compound & symmetry & case & functional & cell length a [Å] & unit-cell parameter b [Å] & lattice constant c [Å] & ⟨d$_{NN}$⟩ (dopant site, 14-fold coordination) [Å] & volume change per atom [%] \\
\hline
hafnium disilicide & Fddd, No. 70 & vanadium on the hafnium site, substitution level 1/12 & GGA-PBE & 5.023 & 8.573 & 8.870 & 2.902 & -1.702 \\